| compound | symmetry | case | theory | remark | quadrupole coupling eQVzz/h of ²⁷Al [MHz] | net spin on the atom (in its Voronoi cell) [electrons] |
|---|---|---|---|---|---|---|
| wurtzite AlN | P63mc | B on Al's site next to C on N's site, charge 0, spin 1/2, about C1 symmetry, nucleus: Al with 3 N at 1.87 to 1.91 Å and 1 C at 2.02 Å, 2.02 Å from the atom with the most spin | DD-PBE0 on HSE06 geometries | - | 4.02 | 0.028 |
| α-Al2O3 | R-3c | Ge on Al's site next to interstitial O, charge 0, spin 1/2, about C1 symmetry, nucleus: Al with 7 O at 1.87 to 2.12 Å, 2.01 Å from the atom with the most spin | DD-PBE0 on HSE06 geometries | this charge is never the stable one | -2.32 | -0.008 |